Computed values

## BF<sub>2</sub>* on Rh(111)
rev-vdW-DF2 results
remark: this method missed its lab check
formation energy w.r.t. HF(g) + BH<sub>3</sub>(g) + H<sub>2</sub>(g): -3.54 eV

## the reaction RuO(OH)* → RuO2* + H* on Ru(10-15)
harmonic transition-state theory on optB88-vdW//rev-vdW-DF2 results
remark: the same calculation in rev-vdW-DF2 missed its lab check on barriers
base-10 logarithm of the forward reaction rate constant in s⁻¹ at 200 °C: 6.1
base-10 logarithm of the forward reaction rate constant in s⁻¹ at 300 °C: 7.4
base-10 logarithm of the forward reaction rate constant in s⁻¹ at 400 °C: 8.2
log10 of the reverse rate constant in s⁻¹ at 300 °C, per site at unit coverages: 4.0

## amorphous In-Ga-Zn oxide (In:Ga:Zn = 2:1:2), O atom (bonded to 1 In and 3 Zn; 3.98 Å from the defect) at interstitial H (charge -1; as H on metal; nearest metals Zn at 1.6 Å, In at 2.1 Å, Zn at 2.5 Å, Ga at 2.5 Å and Zn at 3.2 Å)
DFT-r2SCAN results
remark: not checked against measurements; a learned potential made the glass; usually not the lowest form at this charge; includes a lasting rearrangement of the glass; without the cell's charged background, about 0.2 eV higher per unit of positive charge; with the core hole its sign may differ
initial-state O 1s core-level binding energy shift relative to the O average in the defect-free film: 0.09 eV
initial-state contribution to the O 1s binding energy shift, referenced to the same atom with no defect present: -0.06 eV

## 3C-SiC (F-43m) with Ga on 6.25% of the C sites (3.0×10²¹ cm⁻³), periodic array of neutral dopants, at the undoped r2SCAN lattice, no spin-orbit coupling
TASK on r2SCAN geometries results
remark: not checked against measurements; its carriers are neither clearly free nor bound; the conduction band edge is ill-defined
doping-induced shift of the lowest majority-spin CBM sublevel: -0.369 eV
spectral weight carried by the lowest component of the split majority-spin conduction band edge: 30 %
majority-spin energy shift due to doping of the second-lowest-lying level of the split conduction band bottom: 0.256 eV
spectral weight of the second-lowest level into which the conduction band edge splits (majority spin): 65 %

## methylated amorphous SiO2 (a model of SiOCH), with 2.8 Si-CH3 and 1.4 OH per nm², pyridine adsorbed, 1.45 nm² cell, gas at 10 Pa
transition-state theory on r2SCAN+rVV10 results
remark: not checked against measurements; one patch of a glass that a learned potential made; the slab may have a lower form
log₁₀ of the equilibrium fractional surface coverage of the undissociated molecule at 250 °C, reactions excluded: -5.0

## gas-phase reaction TiCl3(NSi2H6) → TiCl3 + NSi2H6, NSi2H6: disilylamido
CCSD(T)//PBE0-D3(BJ) results
remark: not checked against measurements
bond dissociation enthalpy at 298 K: 384.4 kJ/mol

## added Ru atom in a-Ta<sub>50</sub>Si<sub>20</sub>N<sub>30</sub>, atom relaxed after insertion at the largest voids, unweighted mean over sites
RPBE on r2SCAN geometries results
remark: not checked against measurements; a learned potential made the glass
solution energy with bulk ruthenium as the reference state: -0.13 eV

## cubic InP (F-43m), indium–phosphorus divacancy, charge +1, spin 1/2, about Cs symmetry, nucleus: P with 4 In at 2.55 to 2.57 Å, 4.07 Å from the atom with the most spin
PBEsol on HSE06 geometries results
integrated spin magnetization in the atom's Voronoi volume: 0.046 electrons